Computed values

r2SCAN+rVV10 with HSE06 band edges gives Pmmn CuTe(001) on I4/mmm Bi2O2Se(103), fit 2 (remark: this method failed a lab check: a barrier's change between two metals on one substrate) an n-type Schottky barrier height of 0.418 eV and a p-type Schottky barrier height of 0.530 eV.
dielectric-dependent PBE0 predicts that amorphous B0.9Ba0.1O1.45 on GaN (remark: a learned potential made the glass) has a calculated electronic band gap of the insulating layer of 8.99 eV.
r2SCAN+rVV10 predicts that fluorite-type SrF₂ (110) covered by RuAl (110) (remark: this method failed a lab check: a work of adhesion's change between two substrates) has an ideal work of separation (W_sep) of 0.540 J/m^2, an interfacial work of adhesion (bounded above by 2γ of the metal) of 0.537 J/m^2 and an equilibrium wetting angle θeq of 143 °.
r2SCAN+rVV10 gives MoP₂ (010) [Cmc2₁]/TiO₂ (101) [I4₁/amd] a closest atomic contact across the interface of 1.61 Å and an interface dipole barrier of -0.143 eV.